Calculated properties

crystal & symmetry & system & functional & remark & result \\
\hline
YIn3N4 & Pm-3m & - & WC & - & bulk modulus K 164 GPa \\
ordered Hg0.5Zn0.5Te & R3m & +3% biaxial strain in the (0001) plane & rev-vdW-DF2 & - & strain energy per atom 12.97 meV per atom; ⟨σ∥⟩ (tension positive) 1.987 GPa \\
ordered Mg0.75Zn0.25S0.5Se0.5 & I4/mmm & +2.25% uniaxial strain along [100] & PBE & - & strain energy per atom 2.819 meV per atom; applied uniaxial stress (σ > 0 for tension) 2.087 GPa \\
KBiSn2O6 & Amm2 & - & PBE & - & calculated lowest direct bandgap 2.260 eV \\
Ga5NP4 & R3m & - & GFN1-xTB (tight binding) & without LO-TO splitting & ω_max(Γ) 432 cm⁻¹ \\
PbCNi3 & Pm-3m & on the lattice of MgCNi3 & PBE & - & largest local spin magnetic moment μ_spin 0.000 μB; isotropic Poisson ratio (VRH) 0.384; speed of sound (longitudinal, polycrystalline) 5.437 km s⁻¹; polycrystalline shear wave velocity 2.357 km s⁻¹; elastic Debye temperature θD 355.0 K \\
Sr4RhTaO8 & C2/m & - & PBEsol & - & bulk modulus K 139 GPa \\
TaMoSe3Te & P3m1 & - & PET-OMat-S (machine-learned potential) & doubtful: it includes the strain energy of another functional's geometry & heat of formation -0.6 eV per atom \\